DFT results

With DD-r²SCAN, we obtain for As on Si's site next to vanadium (V, which isn't a vacancy) on Si's site in 4H-SiC (space group P63mc) (in its lowest form at each charge) (remark: the pair may not be bound; not checked against measurements) a lowest eigenvalue of the elastic dipole tensor in charge state +2, with the Fermi level at the VBM (positive for lattice expansion) of -1.4 eV, a middle principal elastic dipole moment at charge +2, Fermi level at VBM (sign convention: positive expands the crystal) of 9.5 eV and a maximum eigenvalue of the elastic dipole tensor Pij for q = +2 and EF = E_VBM (positive = expansive) of 9.8 eV. Calculations on Au on Zn's site in wurtzite ZnO (space group P63mc) (in its lowest form at each charge) with DD-r²SCAN (remark: not checked against measurements) yield a lowest eigenvalue of the elastic dipole tensor in charge state +1, with the Fermi level at the VBM (positive for lattice expansion) of 4.9 eV, a middle principal elastic dipole moment at charge +1, Fermi level at VBM (sign convention: positive expands the crystal) of 11.1 eV and a maximum eigenvalue of the elastic dipole tensor Pij for q = +1 and EF = E_VBM (positive = expansive) of 18.5 eV. Calculations on Sn_In–Oᵢ in bixbyite In₂O₃ (space group Ia3̄) (lowest-energy structure taken separately for each charge) with DFT (r2SCAN) (remark: not checked against measurements) yield a lowest eigenvalue of the elastic dipole tensor in charge state +1, with the Fermi level at the VBM (positive for lattice expansion) of 3.2 eV, a middle principal elastic dipole moment at charge +1, Fermi level at VBM (sign convention: positive expands the crystal) of 6.5 eV and a maximum eigenvalue of the elastic dipole tensor Pij for q = +1 and EF = E_VBM (positive = expansive) of 11.5 eV. With DD-r²SCAN, we obtain for C_Al–Va_Al in alpha-Al₂O₃ (lowest-energy structure taken separately for each charge) (remark: the spin is unsure; the supercell may bias an open shell's anisotropy; not checked against measurements) a minimum principal component of the elastic dipole tensor for q = 0 (positive = expansive) of 0.8 eV, a P2 (q = 0), elastic dipole tensor eigenvalue with P1 ≤ P2 ≤ P3 (positive for expansion) of 4.2 eV and a largest principal value of the elastic dipole tensor in charge state 0 (positive for lattice expansion) of 19.1 eV. Calculations on Se_Si–Niᵢ in diamond cubic Si (lowest-energy structure taken separately for each charge) with DFT (r2SCAN) yield a lowest eigenvalue of the elastic dipole tensor in charge state +2, with the Fermi level at the VBM (positive for lattice expansion) of 5.1 eV, a middle principal elastic dipole moment at charge +2, Fermi level at VBM (sign convention: positive expands the crystal) of 5.8 eV and a maximum eigenvalue of the elastic dipole tensor Pij for q = +2 and EF = E_VBM (positive = expansive) of 9.0 eV. Calculations on La on Zr's site next to Nb on Zr's site in monoclinic ZrO2 (space group P21/c) (in its lowest form at each charge) with hybrid DFT (HSE06) (remark: the supercell may bias an open shell's anisotropy; not checked against measurements) yield a lowest eigenvalue of the elastic dipole tensor in charge state -1, with the Fermi level at the VBM (positive for lattice expansion) of 9.0 eV, a middle principal elastic dipole moment at charge -1, Fermi level at VBM (sign convention: positive expands the crystal) of 15.1 eV and a maximum eigenvalue of the elastic dipole tensor Pij for q = -1 and EF = E_VBM (positive = expansive) of 19.5 eV. With DD-r²SCAN, we obtain for the point defect Fe_Ge in rutile GeO₂ (space group P4₂/mnm) (lowest-energy structure taken separately for each charge) (remark: the supercell may bias an open shell's anisotropy; not checked against measurements) a minimum principal component of the elastic dipole tensor for q = 0 (positive = expansive) of -3.1 eV, a P2 (q = 0), elastic dipole tensor eigenvalue with P1 ≤ P2 ≤ P3 (positive for expansion) of -2.5 eV and a largest principal value of the elastic dipole tensor in charge state 0 (positive for lattice expansion) of -0.9 eV. Calculations on Sb_Ge–Va_Ge in α-Ge (lowest-energy structure taken separately for each charge) with DD-r²SCAN yield a lowest eigenvalue of the elastic dipole tensor in charge state -2, with the Fermi level at the VBM (positive for lattice expansion) of -9.0 eV, a middle principal elastic dipole moment at charge -2, Fermi level at VBM (sign convention: positive expands the crystal) of -2.0 eV and a maximum eigenvalue of the elastic dipole tensor Pij for q = -2 and EF = E_VBM (positive = expansive) of -0.5 eV. Calculations on the point defect Cr_C in diamond (C) (lowest-energy structure taken separately for each charge) with DFT (r2SCAN) yield a lowest eigenvalue of the elastic dipole tensor in charge state -1, with the Fermi level at the VBM (positive for lattice expansion) of 26.6 eV, a middle principal elastic dipole moment at charge -1, Fermi level at VBM (sign convention: positive expands the crystal) of 26.6 eV and a maximum eigenvalue of the elastic dipole tensor Pij for q = -1 and EF = E_VBM (positive = expansive) of 33.3 eV. With DD-r²SCAN, we obtain for N on O's site next to Y on Hf's site in monoclinic HfO2 (space group P21/c) (in its lowest form at each charge) (remark: the supercell may bias an open shell's anisotropy; not checked against measurements) a lowest eigenvalue of the elastic dipole tensor in charge state +3, with the Fermi level at the VBM (positive for lattice expansion) of 10.1 eV, a middle principal elastic dipole moment at charge +3, Fermi level at VBM (sign convention: positive expands the crystal) of 19.0 eV and a maximum eigenvalue of the elastic dipole tensor Pij for q = +3 and EF = E_VBM (positive = expansive) of 23.7 eV. With DD-r²SCAN, we obtain for Be_Ga–Hᵢ in CuAu-type In₀.₅Ga₀.₅As (ordered phase of the alloy, minimum-energy defect configuration at each q) (remark: not checked against measurements) a minimum principal component of the elastic dipole tensor for q = 0 (positive = expansive) of -1.9 eV, a P2 (q = 0), elastic dipole tensor eigenvalue with P1 ≤ P2 ≤ P3 (positive for expansion) of -1.2 eV and a largest principal value of the elastic dipole tensor in charge state 0 (positive for lattice expansion) of 3.1 eV. With DD-r²SCAN, we obtain for B_Al–Y_Al in wurtzite AlN (space group P6₃mc) (lowest-energy structure taken separately for each charge) (remark: not checked against measurements) a minimum principal component of the elastic dipole tensor for q = 0 (positive = expansive) of -0.5 eV, a P2 (q = 0), elastic dipole tensor eigenvalue with P1 ≤ P2 ≤ P3 (positive for expansion) of 5.3 eV and a largest principal value of the elastic dipole tensor in charge state 0 (positive for lattice expansion) of 21.4 eV. With DFT (r2SCAN), we obtain for Al_Si–B_Si in HfSiO₄ (space group I4₁/amd) (lowest-energy structure taken separately for each charge) (remark: the pair may not be bound; not checked against measurements) a lowest eigenvalue of the elastic dipole tensor in charge state -2, with the Fermi level at the VBM (positive for lattice expansion) of -1.7 eV, a middle principal elastic dipole moment at charge -2, Fermi level at VBM (sign convention: positive expands the crystal) of -1.5 eV and a maximum eigenvalue of the elastic dipole tensor Pij for q = -2 and EF = E_VBM (positive = expansive) of 1.6 eV. Calculations on Sn_Si–Naᵢ in alpha-quartz SiO₂ (space group P3₂21) (lowest-energy structure taken separately for each charge) with hybrid DFT (HSE06) (remark: the supercell may bias an open shell's anisotropy; depends on the cell's size; not checked against measurements) yield a minimum principal component of the elastic dipole tensor for q = 0 (positive = expansive) of 1.2 eV, a P2 (q = 0), elastic dipole tensor eigenvalue with P1 ≤ P2 ≤ P3 (positive for expansion) of 4.6 eV and a largest principal value of the elastic dipole tensor in charge state 0 (positive for lattice expansion) of 20.3 eV. Calculations on Li_Ga–Si_Ga in hexagonal GaN (lowest-energy structure taken separately for each charge) with DFT (r2SCAN) (remark: not checked against measurements) yield a lowest eigenvalue of the elastic dipole tensor in charge state -1, with the Fermi level at the VBM (positive for lattice expansion) of -7.1 eV, a middle principal elastic dipole moment at charge -1, Fermi level at VBM (sign convention: positive expands the crystal) of -6.6 eV and a maximum eigenvalue of the elastic dipole tensor Pij for q = -1 and EF = E_VBM (positive = expansive) of -3.7 eV. Calculations on C on O's site next to W on Hf's site in HfZrO4 (space group Pc) (an ordered alloy, in its lowest form at each charge) with DD-r²SCAN (remark: not checked against measurements) yield a minimum principal component of the elastic dipole tensor for q = 0 (positive = expansive) of -4.5 eV, a P2 (q = 0), elastic dipole tensor eigenvalue with P1 ≤ P2 ≤ P3 (positive for expansion) of -0.6 eV and a largest principal value of the elastic dipole tensor in charge state 0 (positive for lattice expansion) of 4.0 eV. With DD-r²SCAN, we obtain for Mg_In–Va_P in zinc-blende InP (space group F4̄3m) (lowest-energy structure taken separately for each charge) a lowest eigenvalue of the elastic dipole tensor in charge state +2, with the Fermi level at the VBM (positive for lattice expansion) of 7.9 eV, a middle principal elastic dipole moment at charge +2, Fermi level at VBM (sign convention: positive expands the crystal) of 10.3 eV and a maximum eigenvalue of the elastic dipole tensor Pij for q = +2 and EF = E_VBM (positive = expansive) of 10.3 eV. Calculations on Zn_Ga–Va_P in cubic GaP (lowest-energy structure taken separately for each charge) with DD-r²SCAN (remark: not checked against measurements) yield a minimum principal component of the elastic dipole tensor for q = 0 (positive = expansive) of -10.3 eV, a P2 (q = 0), elastic dipole tensor eigenvalue with P1 ≤ P2 ≤ P3 (positive for expansion) of -2.5 eV and a largest principal value of the elastic dipole tensor in charge state 0 (positive for lattice expansion) of -1.6 eV. With DD-r²SCAN, we obtain for Al_Si–C_Si in beta-Si₃N₄ (space group P6₃/m) (lowest-energy structure taken separately for each charge) (remark: not checked against measurements) a lowest eigenvalue of the elastic dipole tensor in charge state -1, with the Fermi level at the VBM (positive for lattice expansion) of -12.3 eV, a middle principal elastic dipole moment at charge -1, Fermi level at VBM (sign convention: positive expands the crystal) of -9.7 eV and a maximum eigenvalue of the elastic dipole tensor Pij for q = -1 and EF = E_VBM (positive = expansive) of -9.6 eV.